DFT results

Ga vacancy near the interface between Al₂O₃ and GaN(0001), at a depth of 3.4 Å in GaN, measured from interface 1 between its Ga face (0001) and Al₂O₃ by HSE06 (remark: one site in one model; a metastable level; this method missed its lab check) -> 0/-1 CTL relative to the GaN VBM 1.56 eV, -1/-2 CTL relative to the GaN VBM 1.82 eV, -2/-3 CTL relative to the GaN VBM 1.60 eV
an Al vacancy near the interface of pseudomorphic Al0.5Ga0.5N on GaN(0001), 3.5 Å into the Al0.5Ga0.5N from interface 2, the N face, (000-1), of GaN against Al0.5Ga0.5N, at a site bonded to 4 N by r2SCAN (remark: one site in one model; one charge is only metastable; the defect moves or rebonds away from this site; a broken-symmetry spin state; the same calculation in HSE06 missed its lab check) -> +2/+1 CTL relative to the GaN VBM -0.36 eV
an N vacancy with added F near the interface of Si3N4 on the polar faces of GaN, 1.4 Å into the GaN from interface 1, the Ga face, (0001), of GaN against Si3N4 by HSE06 (remark: one site in one model; this method missed its lab check) -> +2/0 CTL relative to the GaN VBM 2.62 eV
V_O defect in the interface region of SiO₂ on GaN(1-100), at a depth of 2.3 Å in amorphous SiO₂ from interface 1, 2-fold coordinated by Si by r2SCAN (remark: one site in one model; a metastable level in HSE06; the same calculation in HSE06 missed its lab check) -> +2/+1 CTL relative to the GaN VBM 1.25 eV, +1/0 CTL relative to the GaN VBM 0.43 eV